First-principles data

| compound | system | theory | remark | result |
|---|---|---|---|---|
| clean TiN (100) facet | reaction [CH3O]* + Mo(CO)6 → [CH3O]Mo(CO)5* + CO at a full inhibitor layer of trimethoxy(propyl)silane (bound by Si(nPr)(OMe)3 → SiC5H13O2* + CH3O*; 1.7 per nm²), less one molecule per cell,, A = 1.78 nm², P = 10 Pa | transition-state theory on optB88-vdW//r2SCAN+rVV10 | not checked against measurements; an upper limit; with estimated vibrations | log10 of the reactive sticking coefficient at 250 °C 0.0 |
| bare Mo(110) slab | reaction MoO2Cl2 → MoO2Cl* + Cl* at a full inhibitor layer of phenylphosphonic acid (bound by PhPO3H2 → PC6H6O3* + ½ H2; 2.0 per nm²), less one molecule per cell,, A = 1.54 nm², P = 10 Pa | transition-state theory on optB88-vdW//r2SCAN+rVV10 | not checked against measurements; an upper limit; with estimated vibrations | log10 of the reactive sticking coefficient at 400 °C 0.0 |
| bare W(110) slab | reaction Mo(PhEt)2 → C16H19Mo* + H* (by C-H scission; Mo(PhEt)2 = bis(ethylbenzene)molybdenum) at a full inhibitor layer of aniline (bound by aniline → C6H6N* + ½ H2; 2.7 per nm²), A = 1.48 nm², P = 10 Pa | transition-state theory on optB88-vdW//r2SCAN+rVV10 | not checked against measurements; a structure isn't fully relaxed; with estimated vibrations | log10 of the reactive sticking coefficient at 250 °C -6.7 |